Computed values

1. Hf3W2C5 (space group R-3m, rhombohedral): DFT (PBEsol) cell volume per atom 11.3 Å³ per atom
2. Mg4KSb3 (space group R-3m, rhombohedral): DFT (PBEsol) electron effective mass 0.29 m₀
3. GaSc2Sb (space group Cmcm, orthorhombic), -1.2% uniaxial deformation along [001]: HSE06 hybrid DFT cell volume per atom 22.6 Å³ per atom
4. ScIn2BN4 (space group R3m, rhombohedral), lattice fixed to that of In2AlBN4: HSE06 hybrid DFT average nearest-neighbor distance 1.858 Å, average distance from the Sc site to its 4 nearest neighbors 2.002 Å